| crystal | space group | case | method | remark | result |
|---|---|---|---|---|---|
| intermetallic CaCuBi | - | thin (110)-oriented layer, about 9 Å thick, with Sr for the outermost Ca | DFT-LDA | - | ionization energy 2.4 eV |
| titanium platinum oxide TiPtO4 | I41md, #109 | - | DFT (PBEsol) | without LO-TO splitting | top optical phonon 755 cm-1 |